{"compound": "Cd5Mg2S7", "space_group": "R3m", "method": "PBEsol+D3(BJ)", "remark": "doubtful: it includes the strain energy of another functional's geometry", "heat of formation [eV atom⁻¹]": -0.9}
{"compound": "MgBi2O6", "space_group": "P42/mnm", "system": "+1% biaxial strain in the (001) plane, other dimensions held", "method": "r²SCAN", "remark": "without LO-TO splitting", "maximum zone-center phonon frequency (no LO-TO splitting) [cm-1]": 653}
{"compound": "HfZrMoRh", "space_group": "P4mm", "method": "PBEsol", "heat of formation [eV atom⁻¹]": -0.5}
{"compound": "BiLaO2I2", "space_group": "P4mm", "method": "HSE06+D3(BJ)", "computed Eg (direct) [eV]": 2.807, "harmonic mean of the directional hole effective masses [m0]": 0.675, "isotropic shear modulus μ (Hill approximation) [GPa]": 26.01, "Hill-averaged Young's modulus [GPa]": 64.22, "elastic stiffness coefficient c11 [GPa]": 117.0, "elastic stiffness coefficient c12 [GPa]": 39.69}
{"compound": "AuLiH2", "space_group": "R-3m", "method": "optB88-vdW", "remark": "without LO-TO splitting", "maximum zone-center phonon frequency (no LO-TO splitting) [cm-1]": 1999}
{"compound": "AgSbSe3", "space_group": "Cmcm", "method": "r²SCAN", "heat of formation [eV atom⁻¹]": -0.1}
{"compound": "Cu2Cd2Ca3As4", "space_group": "P-3m1", "system": "constrained to the Ca3Mg2Cu2As4 lattice", "method": "PBEsol", "remark": "without LO-TO splitting", "maximum zone-center phonon frequency (no LO-TO splitting) [cm-1]": 240}
{"compound": "NiRbCsO2", "space_group": "Cmcm", "method": "r²SCAN50", "largest local magnetic moment (spin contribution) [μB]": 1.685, "enthalpy of mixing ΔH_mix from the I4/mmm end members Cs2NiO2 and Rb2NiO2 [meV/atom]": 9.390}
{"compound": "AlIn3NP3", "space_group": "Cm", "system": "applied [001]–[010] shear of +5.4%", "method": "r²SCAN", "average nearest-neighbor distance ⟨dNN⟩ [Å]": 2.282, "shortest Al–X distance (X in the first shell) [Å]": 2.028, "d_max from Al to its first coordination shell [Å]": 2.461}
{"compound": "ordered ZnGeP1.5Sb0.5", "space_group": "C2", "method": "MS1", "remark": "doubtful: it includes the strain energy of another functional's geometry", "heat of formation [eV atom⁻¹]": -0.1}
{"compound": "LiCa4B3N6", "space_group": "Im-3m", "method": "r²SCAN", "remark": "without LO-TO splitting", "maximum zone-center phonon frequency (no LO-TO splitting) [cm-1]": 1763}
{"compound": "ordered FrCs0.5Rb0.5PtH2", "space_group": "Amm2", "method": "r²SCAN", "Γ-point frequency of the computational cell's topmost phonon branch [cm-1]": 1993, "enthalpy of mixing ΔH_mix from the Amm2 end members Fr3CsPt2H4 and CsRb3Pt2H4 [meV/atom]": 5.188}
{"compound": "AgBTeSe", "space_group": "I212121", "method": "optB88-vdW", "computed electronic band gap [eV]": 1.1}
{"compound": "h-boron nitride", "system": "uniaxial strain ∥ [11-20]: +0.5%", "method": "LDA", "strain energy per atom [meV/atom]": 0.570, "σ (uniaxial, tension positive) [GPa]": 4.274}
{"compound": "ordered Ba0.5Sr0.5MgGe", "space_group": "P4mm", "method": "r²SCAN", "DOS within ~0.4 eV of EF [states/eV per atom]": 0.090, "Γ-point frequency of the computational cell's topmost phonon branch [cm-1]": 273.9}
{"compound": "Zr3TiSi4", "space_group": "Pm", "method": "MACE-MPA-0 (machine-learned potential)", "heat of formation [eV atom⁻¹]": -0.9}